With GGA-PBEsol, we obtain for Al4AsSb3 in I-42m a calculated maximum bandgap in the neighbourhood of the Fermi energy of 0.980 eV and a calculated gap between the highest occupied and lowest unoccupied levels of 0.980 eV. With rSCAN, we obtain for Ga2Te5 in I4/m (remark: doubtful: it includes the strain energy of another functional's geometry) a formation energy of -0.3 eV/atom. Calculations on the CeTiGe (100) surface in P4/nmm (4.0 Å thick film) with r²SCAN (remark: doubtful: the cell isn't fully relaxed) yield a work function Φ of 2.8 eV. Calculations on Li5ReN4 in Pmmn with r²SCAN yield a strong optical absorption onset E_onset at 10 μm⁻¹ of 3.624 eV, a reflectance at 589 nm of 17.59 %, a refractive index at a wavelength of 589 nm of 2.445, an extinction coefficient κ (λ = 589 nm) of 0.000, a refractive index at a wavelength of 193 nm of 1.976 and an extinction coefficient κ (λ = 193 nm) of 1.052.